DFT results

HSE06 (partly with r2SCAN force constants) + T-matrix and Boltzmann transport run on germanium, substitutional In dopant, q = -1, n_def = 1 × 10²⁰ cm⁻³, no scattering by free carriers (remark: the same calculation in r2SCAN missed its lab check on dopants that give free carriers) finished: lattice thermal conductivity at 200 K = 69.9 W/(m K), lattice thermal conductivity at 400 K = 36.5 W/(m K), lattice thermal conductivity at 600 K = 24.8 W/(m K)
one-shot HSE06 on r2SCAN+rVV10 orbitals and geometries run on a free-standing (100) film of 7 cation layers cut from polar orthorhombic (Pca21) Hf0.5Zr0.5O2, polar axis c, Hf and Zr in alternate planes, bare (remark: this method missed its lab check; the k-mesh can miss a band edge) finished: ionisation energy (from the bulk band edge, polarization's positive face) = 8.53 eV, ionisation energy (from the bulk band edge, polarization's negative face) = 8.77 eV
PBEsol run on Al-doped polar orthorhombic HfO2 (Pca2₁) with Al on 6.25% of cation sites, compensating vacancies on 1.56% of O sites, and the dopants filling adjacent cation planes normal to b in turn, Hf30Al2O63 cell at zero stress, coherent polarization reversal via the tetragonal structure (remark: not checked against measurements) finished: switching barrier = 32.7 meV per formula unit, energy of the reversed state relative to the start, with the dopants left in place = 12.9 meV per formula unit, spontaneous polarization (half the charge switched along c) = 46.4 μC/cm²
HSE06-D3(BJ)//r2SCAN+rVV10 run on HfOF2 (amorphous), reaction Hf(CH3)2* + F* + Al(CH3)3(g) → Hf(CH3)3* + AlF(CH3)2(g) at a top Hf atom (originally bonded to 6 F), 1.39 nm² surface cell (remark: not checked against measurements; one site of one small amorphous model) finished: reaction energy of the ligand's uptake = 0.34 eV